formula	space group	case	functional	remark	result
Ge	P6$_3$/mmc, No. 194	hexagonal-diamond structure, in tension along [10-10], other stresses relaxed	PBEsol	not checked against measurements	nominal tensile strain at the stress maximum 18.8 %
pristine W(110)	-	C atom (bonded to H, 2 C and Mo, and to W of the surface; C-C 1.43 Å, C-Mo 2.26 Å, C-surface W 2.45 Å) of intact adsorbed Mo(C6H6)2, θ = 0.88 nm⁻²	r²SCAN+rVV10	partly dissociated, with a bond stretched by over 18%	bonded C–H distance 1.14 Å; height along the surface normal, measured from the adsorbate-free slab's topmost heavy atom 2.5 Å
Sb interstitial in a-NbN	-	geometry-optimized from the largest cavities, site average	RPBE on r²SCAN geometries	the same calculation in r2SCAN missed its lab check; a learned potential made the glass; other atoms move most in some hops; an estimate, as the glass settled further at some sites; the glass settled further at some sites; single hops understate the barrier to diffusion	E$_{sol}$(TS) of the lowest-barrier hop, ref. bulk Sb 4.12 eV
reaction Ti(CH3CH(CH3)O)* → TiO* + CH3CHCH3* on N/Ti-terminated TiN(100)	-	-	RPBE//rev-vdW-DF2	-	E$_a$ from the adsorbed reactant 0.89 eV
Zr	P6$_3$/mmc, No. 194	zinc impurity atoms dissolved	RPBE on r²SCAN geometries	the same calculation in r2SCAN missed its lab check on differences between solutes	equilibrium E$_a$ for diffusion via vacancies, from the ground-state site 2.78 eV
AlN	-	Be-Sc pair (Be$_{\mathrm{Al}}$–Sc$_{\mathrm{Al}}$), charge +1, spin 1, about C1 symmetry, nucleus: Al with 4 N at 1.87 to 1.89 Å, 1.89 Å from the atom with the most spin	r²SCAN on HSE06 geometries	-	²⁷Al nuclear quadrupole coupling constant (NQCC) 4.47 MHz; spin density integrated over the atom's Voronoi cell -0.003 electrons
hydroxylated α-cristobalite SiO$_2$(101) with 4.9 nm⁻² single (≡Si–OH) silanols	-	one impact of a neutral 50 eV Ar atom, incident along the normal, aimed at a point 0.1 Å from the highest Si atom, on a line that passes 0.87 Å from O at the top and 1.68 Å from H 0.1 Å above the top, slab at 0 K	r²SCAN molecular dynamics	one trajectory, not a mean	highest single-atom hydrogen recoil energy in the target 2.32 eV
NbSi$_2$	P6$_2$22, No. 180	Ti diffusing by the vacancy mechanism, substitutional on the Nb site, paired with V_Nb	optB86b-vdW on r²SCAN geometries	not checked against measurements	impurity–vacancy binding energy (positive if attractive) 0.03 eV
GeSe in the amorphous state	-	reaction Ge-Se + CH3OH → Ge-OCH3 + H-Se of one molecule with one Ge-Se bond, at one Ge–Se bond taken as typical, 2.42 Å long and at 93° to the leaving atom's other bond, attacked Ge coordinated to 3 Se and 1 Ge, leaving Se to 2 Ge	transition-state theory on r²SCAN+rVV10	not checked against measurements; a learned potential made the glass; may be several orders of magnitude too high; leaves out any barrier to the bond's final parting; a higher saddle may lie on the way; no tunnelling or back reaction	decadic logarithm of the rate coefficient in s⁻¹ for a molecule in the site neighbouring the bond at 25 °C -11.1; reaction rate per bond at 25 °C in equilibrium with a gas reservoir at 1 bar (log10 of the value in s⁻¹) -38.8
oxygen vacancy (V_O) in the vicinity of the SiO$_2$/GaN(1$\bar{1}$00) interface	-	3.9 Å from interface 1 in a-SiO$_2$, coordinated by 2 Si	HSE06	one site in one model; a metastable level; this method missed its lab check	+2/+1 trap level above the GaN valence band edge 1.49 eV; E$_{CBM}$(GaN) − ε(+2/+1) 1.72 eV; E$_t$ − E$_v$ (+2/+1), a-SiO$_2$ 2.51 eV; thermodynamic transition level (+2/+1), energy below the conduction band minimum of amorphous SiO$_2$ 4.97 eV; +1/0 trap level above the GaN valence band edge 0.37 eV; E$_{CBM}$(GaN) − ε(+1/0) 2.84 eV
W$_2$C	P$\bar{3}$1m, No. 162	N interstitial, alternative low-energy site, N kicks out a host C atom and occupies its site, coordinated by 6 W and 1 C, 0.23 Å from the nearest ideal C position, with host C displaced off-lattice	r2SCAN	not checked against measurements; the lowest interstitial has a host atom off its site, which may take a high barrier to reach	E − E$_{min}$, E$_{min}$ being r2SCAN's most stable N site (6 W neighbours, host C off its ideal sites), without zero-point correction 0.09 eV
bare Ir(111)	-	ordered monolayer of the phosphonic acid C11H25O3P (R-PO(OH)2 → RPO3H* + ½ H2, R = undecyl), 3.93 molecules per nm², 1 per cell	optB88-vdW on rev-vdW-DF2 geometries	this kind of calculation missed its lab check; such changes were mostly too negative; noisy by about 0.05 eV	WF shift vs. uncoated substrate -2.00 eV
Ti→Mn substitution at the coincident-site-lattice interface of C54 TiSi$_2$(001) and two-layer graphene	-	coverage one atom per 0.59 nm², 1:4 matching of surface cells, rotation 0.1°, graphene strain -2.8% and -3.4%, lattice setting a ≤ b ≤ c	r²SCAN+rVV10	not checked against measurements; an idealized interface, with no sites tried inside the graphene	min E$_{seg}$ vs. substitutional solute in bulk TiSi$_2$ (E$_{seg}$ < 0: segregation favored) -0.62 eV
SiClOCH$_3$(ads) → SiOCH$_3$(ads) + Cl(ads) on clean Si-terminated ZrSi$_2$(021), axes c < a < b	-	-	rev-vdW-DF2	-	breaking Si-Cl bond distance at the TS 2.73 Å; abs(ν$_{imag}$) at the TS, rigid slab 126 cm⁻¹; q$_{Bader}$(ads) at the TS -0.65 e; ZPE(TS) − ZPE(reactant state) -0.01 eV
InAl3P4	P-43m	Ru on In's site, an ordered alloy, with the pure elements as reservoirs	HSE06	a hybrid suits this metal reservoir poorly; not checked against measurements	formation energy ΔE$_f$ with the Fermi level at the center of the bandgap 1.68 eV; lowest-formation-energy charge state at midgap 0.00 e; defect formation energy at the valence band maximum (q = +1) 0.61 eV; defect formation energy at the valence band maximum (q = 0) 1.68 eV; defect formation energy at the valence band maximum (q = -1) 3.38 eV; defect formation energy at the valence band maximum (q = -2) 5.56 eV
[As(H$_2$SiO$_4$)(OH)$_2$]- (solvent: water)	-	trigonal pyramidal, singlet, ligand bound by 1 O, protonated at O ×2; ligand, in any protonation state: silicate	B3LYP-D4/C-PCM with 12 explicit outer waters	-	mean length of the bonds between As and ligand O 1.824 Å; average As–O(hydroxide) bond length 1.815 Å; number of solute–H···OH₂ hydrogen bonds to the outer waters 3; hydrogen-bond number N$_{HB}$ (donor: outer waters, acceptor: solute) 7
a 5-layer stack of MoSe2 in AbA BcB CaC BcB AbA stacking	-	sites lettered from the bottom, anions in capitals	r²SCAN+rVV10	not checked against measurements	valence-band maximum (VBM) at Γ vs. vacuum above the slab -5.158 eV; fraction of the VBM state localized on layer 1 from the bottom 3 %; fraction of the VBM state localized on layer 2 from the bottom 24 %; fraction of the VBM state localized on layer 3 from the bottom 45 %; fraction of the VBM state localized on layer 4 from the bottom 24 %; fraction of the VBM state localized on layer 5 from the bottom 3 %
MoOCl$_2$I$_2$ + HI → MoOClI$_3$ + HCl TS (protolysis, gas phase)	-	singlet pathway	ωB97X-D3(BJ)	-	Mo-Cl distance (breaking bond) 2.55 Å; Mayer bond order of the breaking Mo–Cl bond 0.72; H-I distance (breaking bond) 1.70 Å; Mayer bond order of the breaking H–I bond 0.73; length of the forming Mo–I bond 2.98 Å; Mayer bond order (MBO) of the Mo–I bond being formed 0.58
Ca-doped layered hexagonal ZnS (16.7% of cation sites, layers held flat)	-	zero pressure, one Zn$_{40}$Ca$_8$S$_{48}$ SQS	r2SCAN	not checked against measurements	E − E$_{wz}$ 241.4 meV per formula unit
InAlP$_2$:Ge (space group P-4m2) with Ge substituting 1.56% of P, [Ge_P] = 3.4×10²⁰ cm⁻³	-	periodically doped ordered alloy, neutral impurities, r2SCAN cell parameters from before doping, excluding SOC	TASK on r²SCAN geometries	not checked against measurements; other states lie between the host-like edges; the band edge that is followed isn't the host's outermost in this method	calculated bandgap shift upon doping, measured between the host-like band edges -0.051 eV
zinc-blende SiGe	-	Cr-on-Si substitution, an ordered alloy, charge 0, spin 1, about Td symmetry, nucleus: Ge with 4 Si at 2.40 Å, 6.05 Å from the atom with the most spin, mean of 12 alike	HSE06	may be spin-contaminated	spin density integrated over the atom's Voronoi cell -0.019 electrons; net s-electron spin within the atom's projector augmented-wave sphere -0.001 electrons; integrated p spin density inside the atomic PAW sphere -0.011 electrons; integrated d spin density inside the atomic PAW sphere -0.001 electrons
SrTiO$_3$ in the cubic Pm-3m structure with 3.7% of the Ti atoms replaced by Nb (6.2×10²⁰ cm⁻³)	-	periodically repeated neutral dopants, lattice constants fixed at the undoped r2SCAN values, no SOC	LAK on r²SCAN geometries	not checked against measurements; forms that distort the whole host were lower	VBM shift upon doping, with host-core alignment -0.044 eV; Bloch spectral weight of the VB edge 100 %; atom-projected weight of Nb at the valence band edge E$_V$ 0.0 %; E$_C$(doped) − E$_C$(undoped) with the host cores aligned 0.007 eV; unfolded spectral weight of the conduction band minimum 95 %; percentage contribution of niobium to the conduction band minimum (CBM) 5.0 %
alpha-Al$_2$O$_3$	-	Ge-La pair (Ge$_{\mathrm{Al}}$–La$_{\mathrm{Al}}$), charge 0, spin 1/2, about C1 symmetry, nucleus: La with 9 O at 2.14 to 2.88 Å, part of the defect, 3.31 Å from the atom with the most spin	DD-PBE0 on HSE06 geometries	this charge is never the stable one; the isotropic part lacks core polarization	¹³⁹La isotropic hyperfine coupling constant -2.53 MHz; lanthanum-139 axial hyperfine parameter b (with A∥ = a + 2b) 0.33 MHz
clean GaAs(001)-c(4×4)α	-	reaction In(CH3)3(g) → In(CH3)2* + CH3* (dissociative adsorption; In(CH3)2 goes to the As atom and CH3 to the Ga atom) at the two atoms of one dimer (bare Ga and bare As), the dimer is the middle one of its block, 1.28 nm² cell	RPBE//r²SCAN+rVV10	not checked against measurements	precursor-state adsorption energy before reaction (negative = bound) 0.14 eV